Computed values

When the (131) surface of Li2ZnNi2TiO6 [C2/m] is calculated with r²SCAN, the surface energy per unit area is 0.9 J/m2.

When La2Mg6N12Nb3Y [C2, monoclinic] (temperature: 300) is calculated with Boltzmann equation in PET-MAD, on a structure that the potential relaxed and DFT didn't, the average lattice thermal conductivity at 300 K from the Boltzmann transport equation with a machine-learned potential is 2.22 W/m-K, the Tr(κL)/3 of the isotope-pure crystal at 300 K from the phonon Boltzmann equation with an ML interatomic potential is 2.23 W/m-K, the average phonon linewidth as a percentage of frequency at 300 K from a BTE calculation with a machine learning potential (MLP) is 2.56 %, the fractional contribution of the wave-like channel to κph at T = 300 K from the BTE using a machine-learning potential (MLP) is 21.75 %, the relative weight of the four-phonon channel in the scattering of phonons that carry heat, from MLIP-based Boltzmann transport at 300 K is 3.2 % and the MLIP-BTE mean free path Λ50 at 50% thermal conductivity accumulation at 300 K is 26.0 nm.

When AuInO2 [R-3m, rhombohedral] (temperature: 300, carriers: electrons, doping: 19) is calculated with r²SCAN, the effective polar optical phonon energy is 55 meV and the longitudinal elastic constant supplied to AMSET is 188 GPa.

When C8Nb [P6/mmm, hexagonal] is calculated with PBEsol, the V/N is 9 Å3/atom.

When CMg2N4Sn [P-3m1, trigonal] is calculated with r²SCAN, the E_form is -0.6 eV/atom.

We ran r²SCAN+rVV10 on AlGeSi2Te [R-3m, rhombohedral] and found that its E_form is -0.2 eV/atom.

When Rb2KAg3P2 [R-3m] is calculated with r²SCAN+rVV10, the B0 is 28 GPa.

We ran r²SCAN on BCu2DyS4 [P3_121, trigonal] and found that its V/N is 17 Å3/atom.